Computed values

* VMn2Al in Pm-3m, #221: PBE (remark: doubtful) volumetric mass density 6.319 g/cm³, ⟨dNN⟩ 2.483 Å, lattice parameter a 5.823 Å
* Mg2PBr in P-6m2: rev-vdW-DF2 volumetric mass density 2.370 g/cm³, ⟨dNN⟩ 2.609 Å, lattice parameter a 4.343 Å, unit-cell parameter c 20.52 Å, average distance from the Mg site to the atoms in its nearest-neighbour shell 2.634 Å
* cubic perovskite cadmium zirconate: r²SCAN volumetric mass density 6.062 g/cm³, ⟨dNN⟩ 2.220 Å, lattice parameter a 4.100 Å, average distance from the Cd site to its 12 nearest neighbors 2.899 Å
* InAl2Sb3 in P3m1, #156: LDA volumetric mass density 4.868 g/cm³, ⟨dNN⟩ 2.673 Å, lattice parameter a 4.412 Å, unit-cell parameter c 10.80 Å, average distance from the Sb site to its 4 nearest neighbors 2.703 Å